DFT results

Task: estimate the r²SCAN result for WTe9O30 in R-3.
Answer: density 6.46 g/cm³, energy above competing phases 5 meV/atom and cohesive energy 3.91 eV/atom

Q: What does r2SCAN+U give for TiMnCu2Na4O8 in P-1?
A: The density is 4.49 g/cm³.

Q: What does r²SCAN give for ScSeS in P-1?
A: The density is 4.02 g/cm³, the energy above competing phases is 67 meV/atom and the cohesive energy is 4.87 eV/atom.

Task: estimate the r²SCAN result for Al3LaNaSi5 in P3m1.
Answer: density 2.98 g/cm³, energy above competing phases 82 meV/atom, cohesive energy 4.11 eV/atom and states at Fermi level 0.22 per eV per atom

Task: estimate the r2SCAN+U result for Mo2Si2O7 in P21/c.
Answer: density 4.66 g/cm³ and energy above competing phases 15 meV/atom

Q: What does rev-vdW-DF2 give for Ir3Te4 in R-3m?
A: The density is 11.00 g/cm³, the energy above competing phases is 191 meV/atom and the states at Fermi level is 0.97 per eV per atom.

Q: What does r2SCAN+U give for Ni5Mg8O14 in P-1?
A: The density is 4.65 g/cm³ and the energy above competing phases is 55 meV/atom.

Task: estimate the r²SCAN result for Ti5ZnB8 in P-6m2.
Answer: density 4.76 g/cm³, energy above competing phases 37 meV/atom, cohesive energy 6.28 eV/atom and states at Fermi level 0.18 per eV per atom

Task: estimate the r2SCAN+rVV10 result for HgAgAsF6 in P3 (NSP calculation).
Answer: density 6.19 g/cm³ and cohesive energy 3.21 eV/atom

Q: What does r²SCAN give for AlBeCaSiAs in P3m1?
A: The density is 3.03 g/cm³, the energy above competing phases is 94 meV/atom and the cohesive energy is 3.92 eV/atom.

Task: estimate the r²SCAN result for CsHf3Sb5 in P6/mmm.
Answer: density 7.32 g/cm³, energy above competing phases 125 meV/atom, cohesive energy 4.06 eV/atom and states at Fermi level 0.56 per eV per atom

Task: estimate the r2SCAN+rVV10 result for NaGe2As2 in R-3m.
Answer: density 4.87 g/cm³, energy above competing phases 52 meV/atom, cohesive energy 3.28 eV/atom and states at Fermi level 0.30 per eV per atom